First-principles data

Sn3Bi2Sb6 (space group #160) was studied in vdW-DF-cx (remark: doubtful: it includes the strain energy of another functional's geometry), where its E_form equals -0.02 eV per atom.

Tl3AsO4 (space group #218) was studied in SevenNet-0 (machine-learned potential), where its E_form equals -1.04 eV per atom.

Within DFT (PBEsol), SnNi3Au3In3 (space group P3m1) is found to have an E_form of -0.04 eV per atom.

Au3Ag5 (space group #123) was studied in SOGGA11, where its E_form equals -0.02 eV per atom.